Mg3VAu12 (P4/mmm) by r2SCAN => atomic volume 17.3 Å3/atom